Calculated properties

compound, system, functional, Si-N WBO (bond to leaving group), q_IAO(central Si) [e], intrinsic atomic orbital (IAO) charge of the departing nitrogen [e]
fifth transition state in the aqueous cleavage of the Si-N bond of Si(NHSiH3)2F-NHSiH3 (a cluster model of silicon nitride) by HF with H3O⁺, "3 further explicit waters, etchant at 1 mol/L, its parts already together, associative path; at this point: 2 H transfers", ωB97M-V/SMD//B3LYP-D4, 0.60, 1.82, -1.14